alpha-quartz SiO2, F_O–V_Si complex, charge 0, spin 1/2, about C1 symmetry, nucleus: O with 1 O at 1.45 Å and 1 Si at 1.69 Å, 2.81 Å from the atom with the most spin / DD-PBE0 on HSE06 geometries / isotropic ¹⁷O hyperfine coupling a -6.41 MHz / axial ¹⁷O hyperfine coupling b (A∥ = a + 2b) -1.62 MHz / quadrupole coupling eQVzz/h of ¹⁷O -20.0 MHz / net spin on the atom (in its Voronoi cell) 0.008 electrons